DFT results

La₃Rh₄Sb₄ (space group Immm) by DFT (r2SCAN) -> ρλ along the worst axis 44.1 ×10⁻¹⁶ Ω m²
HfTiNi (space group Cmcm) by DFT (r2SCAN) -> imaginary part of the dielectric constant due to interband transitions at 0.5 eV 45, imaginary part of the dielectric constant due to interband transitions at 0.75 eV 44, imaginary part of the dielectric constant due to interband transitions at 1 eV 39, imaginary part of the dielectric constant due to interband transitions at 1.25 eV 39, imaginary part of the dielectric constant due to interband transitions at 1.5 eV 39, imaginary part of the dielectric constant due to interband transitions at 2 eV 20
B₂Hf₂Mn (space group P4/mbm) by DFT (r2SCAN) -> unscreened Drude plasma frequency ħω_p 3.32 eV, lowest principal unscreened plasma frequency 2.44 eV, first (lowest) plasmon energy 20.57 eV, solar absorptance at zero transmittance 48 %, daylight transmission at 10 nm thickness 19 %, bandwidth of hyperbolic dispersion 0.00 eV
AlIn₂LaMg (space group I4̄m2) by DFT (r2SCAN) -> La 5d partial density of states at the Fermi level per eV per La atom 1.07, La 4f partial density of states at the Fermi level per eV per La atom 0.20, In 5s partial density of states at the Fermi level per eV per In atom 0.15, In 5p partial density of states at the Fermi level per eV per In atom 0.30, Al 3p partial density of states at the Fermi level per eV per Al atom 0.24
C18H6F10 (space group P-1) by r²SCAN+rVV10 -> energy above the ground-state hull 364 meV/atom, E_coh 5.28 eV atom⁻¹, density 1.90 g/cc
Ge₅Si₂Sr₄ (space group P2/m) by DFT (r2SCAN) -> imaginary part of the dielectric constant due to interband transitions at 0.5 eV 39, imaginary part of the dielectric constant due to interband transitions at 0.75 eV 33, imaginary part of the dielectric constant due to interband transitions at 1 eV 28, imaginary part of the dielectric constant due to interband transitions at 1.25 eV 23, imaginary part of the dielectric constant due to interband transitions at 1.5 eV 18, imaginary part of the dielectric constant due to interband transitions at 2 eV 16
FeHf₆Zr₂ (space group P6̄2m) by DFT (r2SCAN) -> N(EF) 1.14 per eV per atom
PSi (space group C2/m) by r²SCAN+rVV10 shifted to the HSE06 gap -> static index of refraction (electronic only) 3.00, ε∞ 9.01, n(589 nm) 3.31, double refraction at long wavelengths 0.214, birefringence (λ = 589 nm) 0.242, direct absorption onset at α = 1 μm⁻¹ 2.31 eV
Fe₃Te₄ (space group R3̄) by DFT (r2SCAN) -> ΔHf -0.04 eV atom⁻¹
Ba2EuV2O8 (space group R-3m) by DFT (r2SCAN) -> onset of opposite-spin states below the top of the valence band 3.90 eV, energy of the other spin channel's band edge above the conduction band minimum 0.12 eV
perovskite CoHoO₃ by r²SCAN+U -> shear modulus 114 GPa, Young's modulus 292 GPa, Poisson coefficient 0.29, density 8.93 g/cc, bulk modulus B 226 GPa, AU 0.33
O₄Rb₂TaTl (space group I4̄) by r²SCAN shifted to the HSE06 gap -> direct absorption onset at α = 1 μm⁻¹ 3.97 eV, calculated absorption edge offset above Eg 0.21 eV, direct absorption onset at α = 10 μm⁻¹ 4.09 eV, direct absorption coefficient at 589 nm 0.00 per μm, ideal solar conversion efficiency of a 0.5 micron thick PV cell without phonon-assisted absorption 0.0 %
LaNa₂PuSe₄ (space group P2/m) by hybrid DFT (HSE06) -> calculated E_gap 2.45 eV
LaNpP₄Sr₂ (space group P2/m) by r²SCAN+rVV10 -> Sr 4d partial density of states at the Fermi level per eV per Sr atom 0.075, La 5d partial density of states at the Fermi level per eV per La atom 0.18, La 4f partial density of states at the Fermi level per eV per La atom 0.022, Np 6d partial density of states at the Fermi level per eV per Np atom 0.065, Np 5f partial density of states at the Fermi level per eV per Np atom 0.73, P 3p partial density of states at the Fermi level per eV per P atom 0.14
Y5AsTe4 (space group I4/mmm) by r²SCAN+rVV10 -> number of electrons in occupied 4d states per Y atom 2.2, number of electrons in occupied 4s states per As atom 1.5, centre of gravity of the occupied As 4s states with respect to the Fermi energy -11.35 eV, number of electrons in occupied 4p states per As atom 4.0, centre of gravity of the occupied As 4p states with respect to the Fermi energy -3.30 eV, number of electrons in occupied 5s states per Te atom 1.6
As₂Pb₂Sr (space group R3̄m) by r²SCAN+rVV10 -> real permittivity ε′ at 633 nm 20, dielectric loss factor ε″ at 633 nm wavelength 9.3
GeNbNi (space group I4/mmm) by DFT (r2SCAN) -> imaginary part of the dielectric constant due to interband transitions at 3 eV 18, imaginary part of the dielectric constant due to interband transitions at 5 eV 8.8
HfNb₂Ti₄ (space group R3̄m) by DFT (r2SCAN) -> fractional change in magnetic moment per fractional change in volume 2.25, bulk modulus B 114 GPa
AmCe₆O₁₂ (space group R3̄) by hybrid DFT (HSE06) -> calculated E_gap 0.15 eV
Co₂V₂Zn (space group P4/mbm) by DFT (r2SCAN) -> ρλ along the worst axis 27.5 ×10⁻¹⁶ Ω m²
Ni₃Se₄Te₂ (space group C2/m) by DFT (r2SCAN) -> largest on-site spin moment (sphere-integrated) 1.02 Bohr magnetons
Ba6Zn6ZrS14 (space group I4/mcm) by r²SCAN+rVV10 -> CBM effective mass 1.60 m_0
AsO₅VZn (space group Pnma) by hybrid DFT (HSE06) -> calculated Eg (direct) 3.36 eV
Cs4SmTb3Se8 (space group R-3m) by r²SCAN+rVV10 -> CBM effective mass 0.47 m_0
NY₃Zn (space group Pm3̄m) by DFT (r2SCAN) -> Y 4d partial density of states at the Fermi level per eV per Y atom 0.55, Zn 3d partial density of states at the Fermi level per eV per Zn atom 0.009, N 2p partial density of states at the Fermi level per eV per N atom 0.011
Ba4AlSn3 (space group Pmm2) by DFT (r2SCAN) (remark: metallic, and in good metals electrons carry most of the heat) -> Pugh ratio (K/G) 1.62, speed of longitudinal sound waves 3.29 km s⁻¹, shear-wave speed cs 1.92 km s⁻¹, average speed of sound 2.13 km s⁻¹, Debye temperature θD 186 K, κ_min 0.34 W/mK
LaMnN₂ (space group P1) by DFT (r2SCAN) -> stiffness matrix element C11 197 GPa, stiffness matrix element C12 90.5 GPa, stiffness matrix element C13 80.9 GPa, stiffness matrix element C22 199 GPa, stiffness matrix element C23 86.2 GPa, stiffness matrix element C33 217 GPa
Ni3Pt2Ga2 (space group C2/m) by DFT (r2SCAN) -> shear modulus 55.8 GPa, Young's modulus 153 GPa, Poisson coefficient 0.37, density 12.9 g/cc, bulk modulus B 190 GPa, AU 1.1
CeCs₄La₃S₈ (space group R3̄m) by r²SCAN+rVV10 -> onset of opposite-spin states below the top of the valence band 2.00 eV, energy of the other spin channel's band edge above the conduction band minimum 0.03 eV
AuK₂O₂Rb (space group Pnnm) by DFT (r2SCAN) -> cell volume per atom 23.2 Å³/atom
AsFO₄Ti (space group C2/c) by DFT (r2SCAN) -> number of electrons in occupied 3d states per Ti atom 1.9, occupied Ti 3d band centre relative to the VBM -3.57 eV, number of electrons in occupied 4s states per As atom 0.5, occupied As 4s band centre relative to the VBM -8.31 eV, number of electrons in occupied 4p states per As atom 1.1, occupied As 4p band centre relative to the VBM -4.60 eV
ordered Hf₀.₅Ti₁.₅Zn (space group P4mm) by DFT (r2SCAN) -> unscreened Drude plasma frequency ħω_p 3.71 eV, lowest principal unscreened plasma frequency 2.96 eV, first (lowest) plasmon energy 15.30 eV, solar absorptance at zero transmittance 45 %, daylight transmission at 10 nm thickness 17 %, bandwidth of hyperbolic dispersion 0.00 eV